Calculated properties

a single Co adatom on Cu(100) with In in a quarter of its top layer was studied in RPBE (remark: not checked against measurements; the adatom is metastable, as it's lower once it enters or rearranges the surface; the added element's arrangement is assumed), where its hopping diffusion barrier in the easiest direction equals 0.522 eV and its barrier for exchange with a surface atom equals 0.213 eV.